Simulation summary

| compound | method | remark | d(Hf)_min at the bottom of the step [Å] | magnitude of the Hirshfeld spin moment at the step's foot [Bohr magnetons] |
|---|---|---|---|---|
| single tantalum adatom at an A-type step, with its square microfacet, on Hf(0001) | DFT-PBEsol | functionals disagree on its spin | 2.75 | 0.00 |